First-principles data

PBEsol on HSE06 geometries run on wurtzite aluminium nitride, yttrium at the aluminum position complexed with lithium at the aluminum position (Y_Al–Li_Al), charge -1, spin 1/2, about Cs symmetry, nucleus: Al with 4 N at 1.87 to 1.90 Å, 3.09 Å from the atom with the most spin (remark: the isotropic part lacks core polarization) finished: isotropic ²⁷Al hyperfine coupling a = 3.58 MHz, axial ²⁷Al hyperfine coupling b (A∥ = a + 2b) = 0.38 MHz